At the r²SCAN level, a neutral Mo-on-Ti antisite in Ti2MoRu (space group P4/mmm) (32-atom cell) shows an average outward relaxation of the first-neighbor shell around the defect of 0.000 Å and a maximum change in position of a host atom of 0.027 Å.
At the r²SCAN+rVV10 level, a neutral platinum antisite on the titanium site (PtTi) (site 2 of 2) in ordered TiPtSe3.5Te0.5 (space group Pm) (24 atoms per supercell) shows an average outward relaxation of the first-neighbor shell around the defect of -0.026 Å and a maximum change in position of a host atom of 0.196 Å.
At the r²SCAN level, a neutral Te-on-B antisite in Hf2BTe (space group R-3m) (28-atom cell) shows an average outward relaxation of the first-neighbor shell around the defect of 0.345 Å and a maximum change in position of a host atom of 0.369 Å.
At the r²SCAN level, a neutral yttrium antisite on the gallium site (YGa) in CaYPd4Ga2 (space group P-6m2) (32 atoms per supercell) shows an average outward relaxation of the first-neighbor shell around the defect of 0.122 Å and a maximum change in position of a host atom of 0.168 Å.
At the PBEsol level, a neutral barium vacancy defect (VBa) in barium hexaboride (space group Pm-3m) (28 atoms per supercell) shows an average outward relaxation of the first-neighbor shell around the defect of -0.013 Å and a maximum change in position of a host atom of 0.016 Å.
At the r²SCAN level, a neutral titanium vacancy defect (VTi) in TiMoAl6 (space group P4/mmm) (32 atoms per supercell) shows an average outward relaxation of the first-neighbor shell around the defect of -0.017 Å and a maximum change in position of a host atom of 0.119 Å.
According to r²SCAN, a neutral tantalum antisite on the chromium site (TaCr) in Ta3CrAl2C2 (space group P3m1) (32 atoms per supercell) has an average outward relaxation of the first-neighbor shell around the defect of 0.053 Å and a maximum change in position of a host atom of 0.136 Å.
According to PBEsol, a neutral Ga vacancy (site 3 of 4) in Ga2AlPSb2 (space group P1) (36-atom cell) has an average outward relaxation of the first-neighbor shell around the defect of -0.227 Å and a maximum change in position of a host atom of 0.490 Å.
According to r²SCAN, a neutral scandium vacancy defect (VSc) in ScInGaN3 (space group Cc) (36 atoms per supercell) has an average outward relaxation of the first-neighbor shell around the defect of 0.239 Å and a maximum change in position of a host atom of 0.344 Å.
At the r²SCAN level, a neutral nitrogen vacancy defect (VN) (site 4 of 4) in Hf2Zr5C3N4 (space group Cm) (42 atoms per supercell) shows an average outward relaxation of the first-neighbor shell around the defect of 0.075 Å and a maximum change in position of a host atom of 0.092 Å.
According to r²SCAN, a neutral Si-on-Ge antisite (site 4 of 7) in SiGe (space group P1) (28-atom cell) has an average outward relaxation of the first-neighbor shell around the defect of -0.037 Å and a maximum change in position of a host atom of 0.041 Å.
At the r²SCAN level, a neutral oxygen vacancy defect (VO) (3-fold site) in magnesium oxalate (space group P2_1/c) (28 atoms per supercell) shows an average outward relaxation of the first-neighbor shell around the defect of -0.119 Å and a maximum change in position of a host atom of 0.199 Å.
At the PBEsol level, a neutral Fe vacancy in calcite-type FeBO3 (space group R-3c) (40-atom cell) shows an average outward relaxation of the first-neighbor shell around the defect of 0.227 Å and a maximum change in position of a host atom of 0.281 Å.
At the r²SCAN level, a neutral titanium vacancy defect (VTi) in Ti2RuRh (space group Fm-3m) (32 atoms per supercell) shows an average outward relaxation of the first-neighbor shell around the defect of 0.013 Å and a maximum change in position of a host atom of 0.094 Å.
According to r²SCAN, a neutral nitrogen vacancy defect (VN) (next to 3 Mo, 2 Ta and 1 W) in TaWMo2N4 (space group C2) (24 atoms per supercell) has an average outward relaxation of the first-neighbor shell around the defect of -0.009 Å and a maximum change in position of a host atom of 0.089 Å.
At the r²SCAN level, a neutral platinum vacancy defect (VPt) in PtAu3 (space group C2/m) (32 atoms per supercell) shows an average outward relaxation of the first-neighbor shell around the defect of -0.035 Å and a maximum change in position of a host atom of 0.049 Å.
At the r²SCAN level, a neutral palladium vacancy defect (VPd) in KPdH (space group Cmcm) (36 atoms per supercell) shows an average outward relaxation of the first-neighbor shell around the defect of 0.031 Å and a maximum change in position of a host atom of 0.370 Å.
At the r²SCAN level, a neutral nickel antisite on the ruthenium site (NiRu) (next to 1 Ni, 5 Ru and 7 Ta) in Ta5Ru6Ni (space group Immm) (24 atoms per supercell) shows an average outward relaxation of the first-neighbor shell around the defect of -0.027 Å and a maximum change in position of a host atom of 0.114 Å.
According to r²SCAN, a neutral Ti vacancy (8-fold site) in Ti2Te3 (space group R-3) (30-atom cell) has an average outward relaxation of the first-neighbor shell around the defect of 0.025 Å and a maximum change in position of a host atom of 0.112 Å.
According to r²SCAN, a neutral phosphorus vacancy defect (VP) (site 2 of 4) in B7P4AsSb2 (space group Cm) (28 atoms per supercell) (remark: doubtful: the cell, or its vacuum, may be too small for this result) has an average outward relaxation of the first-neighbor shell around the defect of 0.509 Å and a maximum change in position of a host atom of 0.800 Å.
According to r²SCAN, a neutral cobalt antisite on the silicon site (CoSi) in ThCr2Si2-type LaCo2Si2 (space group I4/mmm) (25 atoms per supercell) has an average outward relaxation of the first-neighbor shell around the defect of -0.057 Å and a maximum change in position of a host atom of 0.140 Å.
According to r²SCAN, a neutral S vacancy (5-fold site) in Ca3Y3AgS8 (space group R-3m) (30-atom cell) has an average outward relaxation of the first-neighbor shell around the defect of -0.221 Å and a maximum change in position of a host atom of 1.374 Å.
According to r²SCAN, a neutral Sc vacancy (site 1 of 2) in Sc4InN5 (space group R-3m) (30-atom cell) has an average outward relaxation of the first-neighbor shell around the defect of 0.152 Å and a maximum change in position of a host atom of 0.156 Å.
At the r²SCAN level, a neutral gallium vacancy defect (VGa) in Sc3RuRh2Ga3 (space group P-62m) (27 atoms per supercell) shows an average outward relaxation of the first-neighbor shell around the defect of 0.059 Å and a maximum change in position of a host atom of 0.099 Å.